First-principles data

SnAgAuInBi (P3m1) by GGA-PBEsol (remark: doubtful: the cell and its end members may not have kept one structure) -> excess enthalpy over a mechanical mixture of P3m1 SnAu₂InBi and P3m1 SnAg₂InBi 88.33 meV per atom